Computed values

| compound | system | method | remark | energy relative to the polar orthorhombic Pca2_1 phase [meV per formula unit] |
|---|---|---|---|---|
| antipolar orthorhombic (Pbca) HfO2 with Zr on 75% of the cation sites, with the dopants filling adjacent cation planes in turn, normal to the polar phase's b axis | stress-free, Zr24Hf8O64 cell | r2SCAN | not checked against measurements | -11.5 |
| antipolar orthorhombic (Pbca) HfO2 with Sn on 3.12% of the cation sites | stress-free, one quasi-random Hf31SnO64 cell | PBEsol | not checked against measurements | -16.1 |
| cation-anion co-doped HfO₂ (Sc on 6.25% of metal sites, F on 3.12% of anion sites) in the antipolar orthorhombic Pbca phase | zero stress, one Hf₃₀Sc₂O₆₂F₂ special quasirandom structure (SQS) | PBEsol | not checked against measurements | -15.3 |
| monoclinic Hf₀.₅Zr₀.₅O₂, space group P21/c, with Te substituted on 6.25% of the cation sublattice | zero stress, one Hf₁₅Zr₁₅Te₂O₆₄ special quasirandom structure (SQS) | r²SCAN+rVV10 | not checked against measurements | -38.7 |
| Y-substituted Pbca Hf₀.₅Zr₀.₅O₂ (antipolar orthorhombic), Y/(all cations) = 6.25%, compensating O vacancy site fraction = 1.56% | zero stress, one Hf₁₅Zr₁₅Y₂O₆₃ special quasirandom structure (SQS) | PBEsol | not checked against measurements | -10.0 |
| HfO₂ in the tetragonal P42/nmc phase with 3.12% scandium and 3.12% tantalum substitution on the cation sublattice | zero stress, one Hf₃₀ScTaO₆₄ special quasirandom structure (SQS) | r2SCAN | the same calculation in r2SCAN+rVV10 missed its lab check; the tetragonal cell has distorted in this method | 76.2 |
| Ce-doped antipolar orthorhombic Pbca HfO₂ with 12.5% of the cation sites occupied by Ce | zero stress, one Hf₂₈Ce₄O₆₄ special quasirandom structure (SQS) | LDA | not checked against measurements | -7.7 |
| Mg-doped m-Hf₀.₅Zr₀.₅O₂ (P21/c), 9.38 cat% Mg, with 4.69% compensating O vacancies | zero stress, one Zr₁₅Hf₁₄Mg₃O₆₁ special quasirandom structure (SQS) | PBEsol | not checked against measurements | -49.5 |
| tetragonal ZrO₂ (P42/nmc) whose cation sites are 6.25% Al and 3.12% Ge and whose O sites are 1.56% vacant for charge compensation | zero stress, one Zr₂₉Al₂GeO₆₃ special quasirandom structure (SQS) | HSE06 on r²SCAN+rVV10 geometries | the same calculation in r2SCAN+rVV10 missed its lab check; the polar phase is strongly distorted | -22.4 |
| tetragonal (P42/nmc) HfO2 with Ce on 25% of the cation sites | stress-free, one quasi-random Hf24Ce8O64 cell | PBEsol | the same calculation in r2SCAN+rVV10 missed its lab check; the tetragonal cell is distorted, and is tetragonal only on average | 10.2 |
| antipolar orthorhombic (Pbca) Hf0.5Zr0.5O2 with Fe on 6.25% of the cation sites and compensating vacancies on 1.56% of the O sites | stress-free, one quasi-random Hf15Zr15Fe2O63 cell | r2SCAN | not checked against measurements | -6.0 |
| monoclinic (P21/c) ZrO2 with Y on 12.5% of the cation sites and compensating vacancies on 3.12% of the O sites, with the dopants filling adjacent cation planes in turn, normal to the polar phase's a axis | stress-free, Zr28Y4O62 cell | r²SCAN+rVV10 | not checked against measurements; the polar phase is strongly distorted | -11.0 |
| monoclinic (P21/c) ZrO2 with Mg on 3.12% of the cation sites and compensating vacancies on 1.56% of the O sites | stress-free, one quasi-random Zr31MgO63 cell | HSE06 on r²SCAN+rVV10 geometries | not checked against measurements | -62.5 |
| Hf₀.₅Zr₀.₅O₂ with the monoclinic P21/c structure and dual cation substitution by Ca (6.25%) and Nb (12.5%) | zero stress, one Hf₁₃Zr₁₃Nb₄Ca₂O₆₄ special quasirandom structure (SQS) | r2SCAN | not checked against measurements | -68.5 |
| Ga-doped m-Hf₀.₅Zr₀.₅O₂ (P21/c), 6.25 cat% Ga, with 1.56% compensating O vacancies | zero stress, one Hf₁₅Zr₁₅Ga₂O₆₃ special quasirandom structure (SQS) | r²SCAN+rVV10 | not checked against measurements | -33.6 |
| antipolar orthorhombic (Pbca) ZrO2 with Sb on 6.25% of the cation sites and compensating vacancies on 1.56% of the O sites | stress-free, one quasi-random Zr30Sb2O63 cell | HSE06 on r²SCAN+rVV10 geometries | not checked against measurements | 3.7 |
| In-substituted Pbca HfO₂ (antipolar orthorhombic), In/(all cations) = 6.25%, compensating O vacancy site fraction = 1.56% | zero stress, one Hf₃₀In₂O₆₃ special quasirandom structure (SQS) | PBEsol | not checked against measurements | -11.3 |
| Ba-doped m-HfO₂ (P21/c), 9.38 cat% Ba, with 4.69% compensating O vacancies | zero stress, one Hf₂₉Ba₃O₆₁ special quasirandom structure (SQS) | PBEsol | not checked against measurements; a more distorted form of the stress-free polar phase is lower | -56.0 |
| antipolar orthorhombic ZrO₂ (Pbca) with 6.25 cat.% Gd, 6.25 cat.% Sc and charge-compensating oxygen vacancies (3.12% of O sites) | zero stress, one Zr₂₈Gd₂Sc₂O₆₂ special quasirandom structure (SQS) | r2SCAN | not checked against measurements; a more distorted form of the stress-free polar phase is lower | -3.5 |
| m-Hf₀.₅Zr₀.₅O₂ (space group P21/c) with substitutional Y at 6.25% and Ce at 3.12% of cation sites plus charge-compensating vacancies at 1.56% of O sites | zero stress, one Zr₁₅Hf₁₄Y₂CeO₆₃ special quasirandom structure (SQS) | PBEsol | not checked against measurements | -37.6 |
| antipolar orthorhombic Pbca HfO₂ with cation fractions of 6.25% lutetium and 6.25% niobium | zero stress, one Hf₂₈Lu₂Nb₂O₆₄ special quasirandom structure (SQS) | r²SCAN+rVV10 | not checked against measurements | -18.2 |
| t-phase Hf₀.₅Zr₀.₅O₂ (P42/nmc) with 18.8% Yb (cation-site basis) and 4.69% compensating O vacancies (O-site basis) | zero stress, one Hf₁₃Zr₁₃Yb₆O₆₁ special quasirandom structure (SQS) | r²SCAN+rVV10 | this method missed its lab check; the polar phase is strongly distorted; nearer to cubic than to tetragonal | -49.6 |
| antipolar orthorhombic (Pbca) Hf0.5Zr0.5O2 with V on 6.25% of the cation sites and N on 3.12% of the anion sites | stress-free, one quasi-random Hf15Zr15V2O62N2 cell | PBEsol | not checked against measurements | -6.2 |
| Te-doped antipolar orthorhombic Pbca HfO₂ with 3.12% of the cation sites occupied by Te | zero stress, one Hf₃₁TeO₆₄ special quasirandom structure (SQS) | HSE06 on r²SCAN+rVV10 geometries | not checked against measurements | -8.6 |
| m-HfO₂ (space group P21/c) with substitutional La at 6.25% and Sc at 6.25% of cation sites plus charge-compensating vacancies at 3.12% of O sites | zero stress, one Hf₂₈La₂Sc₂O₆₂ special quasirandom structure (SQS) | LDA | not checked against measurements | -26.4 |
| In-doped m-ZrO₂ (P21/c), 12.5 cat% In, with 3.12% compensating O vacancies | zero stress, one Zr₂₈In₄O₆₂ special quasirandom structure (SQS) | PBEsol | not checked against measurements | -46.8 |
| Be-doped m-Hf₀.₅Zr₀.₅O₂ (P21/c), 6.25 cat% Be, with 3.12% compensating O vacancies | zero stress, one Hf₁₅Zr₁₅Be₂O₆₂ special quasirandom structure (SQS) | LDA | not checked against measurements | -38.4 |
| Hf₀.₅Zr₀.₅O₂ in the tetragonal P42/nmc phase with 3.12% scandium and 3.12% tantalum substitution on the cation sublattice | zero stress, one Hf₁₅Zr₁₅ScTaO₆₄ special quasirandom structure (SQS) | LDA | the same calculation in r2SCAN+rVV10 missed its lab check | 41.1 |
| monoclinic (P21/c) ZrO2 with Al on 6.25% of the cation sites and F on 3.12% of the anion sites | stress-free, one quasi-random Zr30Al2O62F2 cell | r2SCAN | not checked against measurements | -47.3 |
| t-phase Hf₀.₅Zr₀.₅O₂ (P42/nmc) with 6.25% Yb (cation-site basis) and 1.56% compensating O vacancies (O-site basis) | zero stress, one Hf₁₅Zr₁₅Yb₂O₆₃ special quasirandom structure (SQS) | r²SCAN+rVV10 | this method missed its lab check | 21.3 |
| antipolar orthorhombic Hf₀.₅Zr₀.₅O₂ (Pbca) with 3.12 cat.% La, 3.12 cat.% Ga and charge-compensating oxygen vacancies (1.56% of O sites) | zero stress, one Hf₁₅Zr₁₅LaGaO₆₃ special quasirandom structure (SQS) | r²SCAN+rVV10 | not checked against measurements | -18.0 |
| antipolar orthorhombic (Pbca) HfO2 with Al on 3.12% of the cation sites, Sc on 3.12% of the cation sites and compensating vacancies on 1.56% of the O sites | stress-free, one quasi-random Hf30AlScO63 cell | LDA | not checked against measurements | -14.8 |